Ni$_{3}$Pt$_{4}$B$_{2}$ in C2/m by DFT (r2SCAN) => minimum nickel–boron bond distance d$_{min}$ 1.98 angstrom, minimum platinum–boron bond distance d$_{min}$ 2.18 angstrom
Nd$_{2}$MoTe$_{3}$O$_{12}$ in Pnma by r2SCAN+rVV10 => minimum molybdenum–oxygen bond distance d$_{min}$ 1.72 angstrom, minimum tellurium–oxygen bond distance d$_{min}$ 1.84 angstrom, minimum neodymium–oxygen bond distance d$_{min}$ 2.33 angstrom